At the r2SCAN+D4+SOC level, the (110) surface of In6GaBi2 (space group C2/m) (9.3 Å film) shows an electron work function of 3.9 eV.
According to HSEsol, TiCu3Ag5 (space group Imm2, No. 44) has a density of electronic states g(E) within roughly 0.4 eV on either side of the Fermi level of 0.372 states/eV per atom, a near-EF spin polarization of 22.22 % and a highest spin magnetic moment among all atomic sites of 1.282 μ_B.
At the GGA-PBEsol level, a (110) surface slab of NbRuRhAl (thickness t ≈ 8 Å) shows a cell length a of 4.231 Å, a lattice constant b of 6.409 Å, an average nearest-neighbour interatomic distance of 2.550 Å and a thickness excluding van der Waals radii of 6.668 Å.
At the r2SCAN+SOC level, a neutral Si vacancy in Y2Pd5Si2 (space group P4/mmm) (36-atom cell, from the pure elements) shows a formation energy of 2.4 eV.
According to r²SCAN, a (11-20)-oriented surface of Pt3Ni4 (space group R3m, No. 160) (4.0 Å thin film) has an electron work function of 4.6 eV.
At the GGA-PBEsol level, a (11-20)-oriented surface of TlCdInBr6 (space group P312, No. 149) (14.0 Å thin film) shows an EA of 4.3 eV.
At the PBEsol+SOC level, a (001) film of Ce2S3 (about 8 Å thick) shows a net magnetization of 0.4 μ_B/atom.
At the r2SCAN+SOC level, a neutral As vacancy in Sc5Pd2As (space group Fmmm) (32-atom cell) shows a density of electronic states g(E) within roughly 0.4 eV on either side of the Fermi level of 0.876 states/eV per atom.
According to r²SCAN, a (010)-oriented surface of Y6BSe3S2 (space group C2/m, No. 12) (5.9 Å thin film) has an average nearest-neighbour interatomic distance of 2.674 Å, a slab thickness between the outermost nuclei of 4.268 Å and a closest atom–atom distance of 2.523 Å.
According to HSE, HfZr5Ga2O2 (space group Amm2, No. 38) has a density of electronic states g(E) within roughly 0.4 eV on either side of the Fermi level of 0.409 states/eV per atom and an E_mix (ref. Zr3GaO and Hf3GaO, both Cmcm) of -1.594 meV atom⁻¹.
According to HSE, a (110)-oriented surface of Ti4IrCu (space group P4/mmm, No. 123) (6.4 Å thin film) has a density of electronic states g(E) within roughly 0.2 eV on either side of the Fermi level of 0.634 states/eV per atom.
According to HSE, Cl substituting for O (site 2 of 3) in Ba3Ru2O7 (space group I4/mmm) (3.57% Cl) has a density of electronic states g(E) within roughly 0.4 eV on either side of the Fermi level of 0.020 states/eV per atom, a M_tot per cell of 15 μ_B and a highest spin magnetic moment among all atomic sites of 1.268 μ_B.
According to HISS, a neutral Cd vacancy (site 3 of 3) in CsLiCd3O4 (space group Cm) (27-atom cell) has a theoretical width of the largest electronic gap close to EF of 1.655 eV, a theoretical gap between the highest occupied and lowest unoccupied levels of 0.121 eV, a M_tot per cell of 2 μ_B and a highest spin magnetic moment among all atomic sites of 0.484 μ_B.
At the r²SCAN level, a neutral Pt vacancy (site 3 of 4) in Zr2NbPt9 (space group P4/mmm) (24-atom cell) (remark: doubtful: the average over energy may be far from the value at the Fermi level itself, and can even change the other way) shows a density of electronic states g(E) within roughly 0.4 eV on either side of the Fermi level of 0.546 states/eV per atom.
According to LDA, a nanosheet of SnGeSSe3 (space group Cm, No. 8) (2-layer) (remark: doubtful) has an EA of 5.6 eV.
At the HSE level, MgZn2HgTe4 (space group I-4, No. 82) shows a reciprocal of the direction-averaged inverse hole effective mass of 0.241 m_e.